DFT results

## YCo4Ni8 (C2/m), neutral Ni vacancy (14-fold site), 26-atom cell
GGA-PBEsol results
density of states within about 0.4 eV of the Fermi energy: 1.384 states/eV per atom
spin polarization around the Fermi energy: -62.00 %
total spin magnetic moment of the cell: 19.93 μB
maximum local spin moment: 1.652 μB

## La4Sr (I4/mmm), (1 0 1) face, 11.0 Å film
HSE results
remark: doubtful: it includes the strain energy of another functional's geometry
specific surface energy: 0.70 J m-2

## SrKBr3 (Cmcm)
GGA-PBEsol results
cell volume per atom: 34.4 A^3/atom

## Pt4Ni3Ga (I4/mmm), (100) surface, 5.8 Å film
r²SCAN results
magnetization M: 0.47 Bohr magnetons per atom

## SnGe2SiTe4S4 (P2)
MACE-MPA-0+D3(BJ) (machine-learned potential) results
isotropic shear modulus μ (Hill approximation): 13.48 GPa
Hill Young's modulus E_H: 34.90 GPa
largest normal-mode wavenumber at the simulation cell's Brillouin-zone center: 448.2 cm-1
SnGe2SiTe8–SnGe2SiS8 mixing energy (P-4 endmembers as reference): 20.42 meV atom⁻¹
ν (Hill average): 0.295
longitudinal sound speed in the polycrystalline material: 3.196 km/s

## delta-MoN (P63mc)
DFT-LDA results
density of states within about 0.4 eV of the Fermi energy: 0.395 states/eV per atom

## TaAu5 (Amm2), Zr substituting for Ta, 1 in 6
r²SCAN results
a: 4.831 Å
unit cell dimension b: 2.868 Å
c-axis lattice parameter: 15.23 Å
mean dopant-site bond length (CN = 12): 2.935 Å
relative variation of the volume per atom: 0.721 %

## PtSrGe3 (I4mm), (1 0 0) face, 6.7 Å film
r²SCAN results
electron work function: 3.92 eV

## La2Cu3Ga4Ge (P-4m2), neutral Cu vacancy (4-fold site), 40-atom cell
r2SCAN+SOC results
density of states within about 0.4 eV of the Fermi energy: 0.380 states/eV per atom

## AlCuNiNb (F-43m), (1 1 0) face, 4.2 Å film
HSE12 results
density of states within about 0.2 eV of the Fermi energy: 0.508 states/eV per atom

## Al3Ru4Mo (I4/mmm), Cu-on-Ru substitution, 1 in 16
HSE results
density of states within about 0.4 eV of the Fermi energy: 0.169 states/eV per atom

## Mo2PtC (P-3m1), B substituting for C, 1 in 9
SOGGA results
density of states within about 0.4 eV of the Fermi energy: 0.701 states/eV per atom

## Ba2Ag (P-3m1), (10-10) surface, 4.1 Å film
r2SCAN+SOC results
density of states within about 0.2 eV of the Fermi energy: 1.858 states/eV per atom

## NbTiO4 (Pmma), neutral O monovacancy (next to 3 Ti), 24-atom cell, from the pure elements
r²SCAN results
E_f: 5.66 eV

## Rh7ScCa2P3 (I-4m2)
r²SCAN results
density of states within about 0.4 eV of the Fermi energy: 0.565 states/eV per atom

## AlGa2Rh4Y (R-3m)
HSE results
computed VBM–CBM gap: 0.00 eV

## Ir5Cr4V (P4/mmm), Co-on-Ir substitution (site 3 of 3), 10% Co
TASK results
density of states within about 0.4 eV of the Fermi energy: 0.914 states/eV per atom

## zinc-blende ZnS (F-43m), Ge substituting for Zn, 1 in 16
r²SCAN results
ΔE_sub: 2.75 eV

## TaLaO4 (Cmc21), Pd-on-Ta substitution, 25% Pd
HSE results
total spin magnetic moment of the cell: 1 μB

## HgCd2Te3 (Imm2), (0 1 0) face, 20.7 Å film
r2SCAN+D3(BJ)-ATM results
specific surface energy: 0.35 J m-2

## Y3C (Immm), (0 1 0) face, 7.4 Å film
r²SCAN results
⟨d_NN⟩: 2.416 Å
slab thickness d between the centres of the outermost atoms: 5.075 Å
shortest nearest-neighbor distance: 2.327 Å

## Cu2Ge (P4/nmm)
HISS results
computed VBM–CBM gap: 0.00 eV

## Co2Ru5 (R-3m), Ni-on-Ru substitution (site 3 of 3), 20% Ni
GGA-PBEsol results
density of states within about 0.4 eV of the Fermi energy: 1.291 states/eV per atom
spin polarization around the Fermi energy: -13.02 %
total spin magnetic moment of the cell: 2.556 μB
maximum local spin moment: 1.550 μB

## Tl2RbClBr2 (Cm)
GGA-PBEsol results
effective mass of electrons: 0.51 m_0

## SnZr2HfO8 (P-42m)
Hartree-Fock results
computed VBM–CBM gap: 14.61 eV

## HfPtNi4 (F-43m)
BEEF-vdW results
density of states within about 0.4 eV of the Fermi energy: 1.222 states/eV per atom

## Ga3AlP3Sb (R3m), (11-20) surface, 9.9 Å film
r²SCAN results
computed VBM–CBM gap: 0.83 eV

## Nb2VC2 (C2/m), (001) surface, 5.5 Å film
HSE results
remark: doubtful: it includes the strain energy of another functional's geometry
specific surface energy: 2.76 J m-2

## AlCsSe2 (C2/c)
MVS results
computed VBM–CBM gap: 4.11 eV

## tetragonal SrHfO3 (I4/mcm), Ir substituting for Sr, 1 in 6
HSE results
computed maximum gap around the Fermi energy: 0.670 eV
computed occupied-unoccupied gap: 0.000 eV
total spin magnetic moment of the cell: 3 μB
maximum local spin moment: 2.390 μB
measured: undoped SrHfO3 (cubic perovskite, Pm-3m): band gap = 6.1 eV

## Zr3ScY2N6 (C2/m), (0 1 0) face, 4.9 Å film
GGA-PBEsol results
density of states within about 0.2 eV of the Fermi energy: 0.521 states/eV per atom

## ZrNa2Cl6 (R-3), freestanding sheet, 3 layers
r2SCAN+D3(BJ) results
hole conductivity effective mass (directional harmonic mean): 6.880 m_0